Computed values

NbAlB4 in P6/mmm / r2SCAN / shear modulus: 185 GPa / Young's modulus: 441 GPa
VMo2C2 in Pbcn / r2SCAN / shear modulus: 158 GPa / Young's modulus: 400 GPa
VCr2Si6 in No. 21 / PBE / shear modulus: 155 GPa / Young's modulus: 366 GPa
Li7Ni2As3 in No. 156 / r2SCAN / shear modulus: 47 GPa / Young's modulus: 113 GPa
GdRu4Sn4Sb2 in No. 121 / r2SCAN / shear modulus: 65 GPa / Young's modulus: 167 GPa
GdPtAs in No. 194 / r2SCAN / shear modulus: 48 GPa / Young's modulus: 126 GPa
Mg2Ru3IrSi2 in No. 115 / r2SCAN / shear modulus: 101 GPa / Young's modulus: 262 GPa
CaPd2As2 in I4/mmm / r2SCAN / shear modulus: 30 GPa / Young's modulus: 82 GPa
V5C2H4 in No. 139 / PBE / shear modulus: 116 GPa / Young's modulus: 296 GPa
BiCl3 in No. 176 / r2SCAN / shear modulus: 8 GPa / Young's modulus: 21 GPa
scheelite-type NaCeMo2O8 in No. 82 / r2SCAN / shear modulus: 33 GPa / Young's modulus: 87 GPa
Re5MnB2 in Amm2 / r2SCAN / shear modulus: 168.2 GPa / Young's modulus: 432 GPa